Cd2HgTe3 [Pmn21, #31], (010) surface, d_slab = 13.8 Å by sX-LDA => electron affinity χ 4.29 eV
Bi2CaS4, neutral Bi vacancy defect (Vac_Bi) in a sheet, 28-site supercell by WC (remark: doubtful) => electron affinity χ 5.29 eV